Calculated properties

Within r²SCAN, B1 niobium monocarbide is found to have a centre of the filled Nb d states of -4.68 eV.